First-principles data

Hf4AlN3 [P63/mmc], under biaxial strain of +1% in the (0001) plane; rSCAN; DOS within ~0.4 eV of E_F: 0.216 states/eV per atom
HfZr2SiS8 [Pmm2], in the HfZr2TiS8 lattice; SCAN; DOS within ~0.4 eV of E_F: 0.307 states/eV per atom
Fe5Pt2Ni4Ag [Pmm2]; GGA-PBEsol; DOS within ~0.4 eV of E_F: 0.861 states/eV per atom; degree of spin polarisation around E_F: -46.45 %; largest single-site spin moment (m_max): 2.798 μ_B
TaW3O8 [Pmmm], under biaxial strain of -0.75% in the (100) plane; GGA-PBEsol; DOS within ~0.4 eV of E_F: 0.384 states/eV per atom; strain energy per atom: 2.632 meV per atom; direction-averaged in-plane stress σ_ip (positive for tension): -4.878 GPa